Computed values

Q: What does binary-encounter-Bethe (BEB) theory on G0W0 levels//ωB97X-D3(BJ) give for gaseous CH2NH2 (name: aminomethyl radical) (remark: not checked against measurements)?
A: The electron energy at the peak of the ionization cross section is 74 eV.

Task: estimate the binary-encounter-Bethe (BEB) theory on G0W0 levels//ωB97X-D3(BJ) result for gaseous Si(SiH3)Cl3 (name: trichloro(silyl)silane) (remark: not checked against measurements).
Answer: electron energy at the peak of the ionization cross section 66 eV

Task: estimate the binary-encounter-Bethe (BEB) theory on G0W0 levels//ωB97X-D3(BJ) result for gaseous SeMe(SiH3) (name: methyl(silyl)selenium) (remark: not checked against measurements).
Answer: electron energy at the peak of the ionization cross section 60 eV

Q: What does binary-encounter-Bethe (BEB) theory on G0W0 levels//ωB97X-D3(BJ) give for gaseous CF3CHFCHF2 (name: 1,1,1,2,3,3-hexafluoropropane) (remark: not checked against measurements)?
A: The electron energy at the peak of the ionization cross section is 115 eV.